{"formula": "bare anatase TiO2(101)", "case": "ordered monolayer of the carboxylic acid C12H25NO2 (R-COOH → RCOO* + H*, R = 11-aminoundecyl, H* on a surface anion)", "xc": "optB88-vdW on rev-vdW-DF2 geometries", "remark": "this kind of calculation missed its lab check", "packing density with the lowest energy per molecule among 2.58, 3.45 and 5.17 [molecules/nm²]": 5.17}